{"compound": "-2%-strained tantalum (110) surface with adsorbed O atoms", "method": "HSE06 (free layers: 2, k points: 16, layers: 4)", "O adsorption energy at 1/4 ML [eV]": -4.99, "change in work function at 1/4 ML [eV]": -0.51}